Computed values

With LAK on r2SCAN geometries, we obtain for an In atom (bonded to 5 O; 3.02 Å from the defect) at an O vacancy (charge 0; the missing O was bonded to 2 In, 1 Ga and 1 Zn; nearest metals Zn at 1.5 Å, In at 1.9 Å, Ga at 2.1 Å, In at 3.0 Å and Ga at 3.6 Å) in amorphous InGaZnO4 quenched at 3 K/ps (remark: such values missed their lab check, which had only other elements; a learned potential made the glass; includes a lasting rearrangement of the glass; the sign means little, as η is near 1) a quadrupole coupling C_Q of ¹¹⁵In of -293 MHz.